At the r2SCAN+rVV10 level, a C atom (bonded to 3 H and N; one of 4 alike) of intact adsorbed SiMe2(NMe2)2 on pristine ruthenium (0001) substrate (θ = 0.99 nm⁻²) shows a shortest bond length C-H of 1.09 Å, a longest bond length C-H of 1.10 Å, a bond length C-N of 1.48 Å and a height above the adsorbate-free surface's top heavy atom of 2.8 Å. According to r2SCAN+rVV10, a C atom (bonded to 3 H and N; one of 8 alike) of intact adsorbed Zr(NMe2)4 on amorphous InGaZnO₄ with 6.9 OH groups/nm² (θ = 0.86 nm⁻²) (remark: one small patch, and a learned potential made the glass; the surface is metastable, as it has a lower form; at best metastable, as a reacted form is lower) has a shortest bond length C-H of 1.09 Å, a longest bond length C-H of 1.10 Å, a bond length C-N of 1.45 Å and a height above the adsorbate-free surface's top heavy atom of 3.8 Å. At the r2SCAN+rVV10 level, a C atom (bonded to 3 H and Al; one of 2 alike) of intact adsorbed AlMe2(OiPr) on Mo(110), with half a layer of O in threefold hollows (2×1) (coverage 0.89 per nm²) (remark: at best metastable, as a reacted form is lower) shows a shortest bond length C-H of 1.09 Å, a longest bond length C-H of 1.10 Å, a bond length C-Al of 1.95 Å and a height above the adsorbate-free surface's top heavy atom of 3.0 Å. At the r2SCAN+rVV10 level, a C atom (in C2H6N; bonded to 3 H and N; 1.3 Å above the adsorbate-free surface's top heavy atom) of the adsorbed product of the step SiMe3(NMe2) → SiMe3* + NMe2* on clean (1̄11) face of ZrO₂ in the monoclinic phase (θ = 0.75 nm⁻²) (remark: the product may have lower forms) shows a shortest bond length C-H of 1.09 Å, a longest bond length C-H of 1.12 Å and a bond length C-N of 1.47 Å. At the r2SCAN+rVV10 level, a C atom (bonded to 2 H, N and C; one of 2 alike) of gaseous bis(1-dimethylamino-2-propoxo)nickel (Ni(dmap)2) (one molecule in free space) shows a shortest bond length C-H of 1.09 Å, a longest bond length C-H of 1.10 Å, a bond length C-N of 1.49 Å and a bond length C-C of 1.52 Å. At the r2SCAN+rVV10 level, a C atom (bonded to 3 H and C; C-C 1.47 Å) of intact adsorbed acetylacetone (enol) on clean (0001)-oriented α-Al₂O₃ surface (θ = 0.73 nm⁻²) (remark: at best metastable, as a reacted form is lower) shows a shortest bond length C-H of 1.09 Å, a longest bond length C-H of 1.10 Å and a height above the adsorbate-free surface's top heavy atom of 2.9 Å. At the r2SCAN+rVV10 level, a C atom (in C8H24N4Zr; bonded to 3 H and N; one of 8 alike) of reacted Zr(NMe2)4 (split into C6H18ClN3Zr (with Cl from the slab, with no bond to the surface) and C2H6N (on Si)) on Cl–Si(100)(2×1) with one Si–Cl bond per dimer atom (θ = 0.85 nm⁻²) (remark: other products may be lower) shows a shortest bond length C-H of 1.09 Å, a longest bond length C-H of 1.10 Å, a bond length C-N of 1.44 Å and a height above the adsorbate-free surface's top heavy atom of 3.3 Å. According to r2SCAN+rVV10, a C atom (in a molecule with no bond to the surface; bonded to 2 H, N and C; one of 4 alike) of intact adsorbed Hf(NEtMe)4 on (101) face of alpha-cristobalite SiO₂ carrying 4.9 hydroxyls per square nanometre as single silanols (θ = 0.61 nm⁻²) (remark: at best metastable, as a reacted form is lower) has a shortest bond length C-H of 1.09 Å, a longest bond length C-H of 1.10 Å, a bond length C-N of 1.45 Å, a bond length C-C of 1.53 Å and a height above the adsorbate-free surface's top heavy atom of 3.8 Å. According to r2SCAN+rVV10, a C atom (bonded to 3 H and Al; one of 2 alike) of intact adsorbed AlHMe2 on bare NiAl(110) (coverage 1.08 per nm²) (remark: partly dissociated, with a bond stretched by over 18%) has a shortest bond length C-H of 1.09 Å, a longest bond length C-H of 1.10 Å, a bond length C-Al of 1.98 Å and a height above the adsorbate-free surface's top heavy atom of 3.1 Å. At the r2SCAN+rVV10 level, a C atom (bonded to 3 H and C; 1.8 Å above the adsorbate-free surface's top heavy atom) of intact adsorbed C2H6 on O-covered Ir(111) (0.25 ML, fcc sites, 2×2) (θ = 0.98 nm⁻²) shows a shortest bond length C-H of 1.09 Å, a longest bond length C-H of 1.13 Å and a bond length C-C of 1.51 Å. According to r2SCAN+rVV10, a C atom (bonded to 2 H, N and C; one of 8 alike) of gaseous tetrakis(diethylamido)titanium (Ti(NEt2)4) (one molecule in free space) has a shortest bond length C-H of 1.09 Å, a longest bond length C-H of 1.10 Å, a bond length C-N of 1.45 Å and a bond length C-C of 1.53 Å. According to r2SCAN+rVV10, a C atom (bonded to 3 H and C; one of 3 alike) of intact adsorbed GaEt3 on clean NiSi(010) (Pnma setting, b the shortest axis) (θ = 0.89 nm⁻²) (remark: the thin slab distorts; the surface is metastable, as it has a lower form; partly dissociated, with a bond stretched by over 18%; at best metastable, as a reacted form is lower) has a shortest bond length C-H of 1.09 Å, a longest bond length C-H of 1.10 Å, a bond length C-C of 1.52 Å and a height above the adsorbate-free surface's top heavy atom of 3.0 Å.